Computed values

Crystal, Case, Functional, Remark, Result
clean Ru(0001) surface, "reaction Ru(tmm)(CO)3 → C7H5O3Ru* + H* (by C-H scission; Ru(tmm)(CO)3 = tricarbonyl(trimethylenemethane)ruthenium) at a full inhibitor layer of butyltrihydroxysilane (bound by Si(nBu)(OH)3 → SiC4H11O3* + ½ H2; 5.1 per nm²), 1.57 nm² slab cell, gas phase at 10 Pa", transition-state theory on optB88-vdW//r2SCAN+rVV10, "not checked against measurements; from a constrained structure, not a true saddle; the final products' energy is unknown; the inhibitors move aside, over an unknown barrier; with estimated vibrations", "common logarithm of the net per-site reaction rate in s⁻¹ at 150 °C, competition from other reactions ignored -46.0; common logarithm of the net per-site reaction rate in s⁻¹ at 250 °C, competition from other reactions ignored -37.5; common logarithm of the net per-site reaction rate in s⁻¹ at 350 °C, competition from other reactions ignored -31.6"
amorphous HfO2 with 6.7 OH per 100 Å² of surface, "trimethylindium adsorbed on a full inhibitor layer of aniline (bound by aniline + OH* → C6H6N* + H2O; 4.2 per nm²), 1.19 nm² slab cell, gas phase at 10 Pa", transition-state theory on optB88-vdW//r2SCAN+rVV10, not checked against measurements; one patch of a glass that a learned potential made; with estimated vibrations, "log10(θ) at adsorption-desorption equilibrium for the intact molecule, 250 °C, reactions ignored -6.0"
clean Cu(111) surface, "reaction Si(NCO)4 → Si(NCO)3* + NCO*, 0.88 nm² slab cell, gas phase at 10 Pa", transition-state theory on rev-vdW-DF2//r2SCAN+rVV10, this method missed its lab check on sticking probabilities; a higher saddle may lie on the way; an unconfirmed saddle, "Arrhenius activation energy Ea with the adsorbed state as initial state, T = 250 °C 1.09 eV; log10 of the rate constant from the adsorbed state in s⁻¹ at 250 °C 0.9; log10(k_rev/s⁻¹) at 250 °C 2.3; log10 of the forward rate per site in s⁻¹ at 250 °C, ignoring the reverse reaction -8.0"
bare TiN(100), "reaction TiI4 → TiI3* + I* at a full inhibitor layer of butanethiol (bound by BuSH → C4H9S* + ½ H2; 5.6 per nm²), less one molecule per cell,, 1.78 nm² cell, gas at 10 Pa", transition-state theory on optB88-vdW//r2SCAN+rVV10, "not checked against measurements; the inhibitors move aside, over an unknown barrier; the reference layer relaxed to a lower form; with estimated vibrations", "Arrhenius activation energy Ea with the adsorbed state as initial state, T = 400 °C 1.41 eV; log10 of the rate constant from the adsorbed state in s⁻¹ at 400 °C 1.7; log10(k_rev/s⁻¹) at 400 °C 8.5; log10 of the forward rate per site in s⁻¹ at 400 °C, ignoring the reverse reaction -7.3"
clean W(110) surface, "reaction Mo(CO)6 → Mo(CO)5* + CO* at a full inhibitor layer of (dimethylamino)dimethyl(octyl)silane (bound by SiMe2(nOct)(NMe2) → SiC11H26N* + CH3*; 1.3 per nm²), less one molecule per cell,, 1.48 nm² slab cell, gas phase at 10 Pa", transition-state theory on optB88-vdW//r2SCAN+rVV10, not checked against measurements; an upper limit; with estimated vibrations, log10 of the fraction of impinging molecules that react at 250 °C 0.0
α-cristobalite SiO2(101) with 4.9 Si-H per nm², "reaction Si-H* + Hf(MeCp)2Me(OMe) → Si-OMe* + HfH(MeCp)2Me (Hf(MeCp)2Me(OMe) = methoxo(methyl)bis(methylcyclopentadienyl)hafnium), 1.63 nm² cell, gas at 10 Pa", transition-state theory on ωB97M-V//r2SCAN+rVV10, r2SCAN+rVV10 missed its lab check on sticking probabilities; a lower path may exist, "common logarithm of the net per-site reaction rate in s⁻¹ at 150 °C, competition from other reactions ignored -9.4; common logarithm of the net per-site reaction rate in s⁻¹ at 250 °C, competition from other reactions ignored -8.5; common logarithm of the net per-site reaction rate in s⁻¹ at 350 °C, competition from other reactions ignored -7.8; common logarithm of the net per-site reaction rate in s⁻¹ at 450 °C, competition from other reactions ignored -7.3"
clean Mo(110) surface, "reaction [C6H13S]* + MoCl5 → Cl* + [C6H13S]MoCl4* at a full inhibitor layer of hexanethiol (bound by HexSH → C6H13S* + ½ H2; 5.9 per nm²), less one molecule per cell,, 1.54 nm² slab cell, gas phase at 10 Pa", transition-state theory on rev-vdW-DF2//r2SCAN+rVV10, "not checked against measurements; from a constrained structure, not a true saddle; the adsorbed precursor is ionized, so this holds only at about one per cell; the reference layer relaxed to a lower form; the separated products may be too high; the top may be a constrained point on the way into the layer; with estimated vibrations", "common logarithm of the net per-site reaction rate in s⁻¹ at 250 °C, competition from other reactions ignored 0.1; common logarithm of the net per-site reaction rate in s⁻¹ at 400 °C, competition from other reactions ignored 0.0; common logarithm of the net per-site reaction rate in s⁻¹ at 550 °C, competition from other reactions ignored -0.1"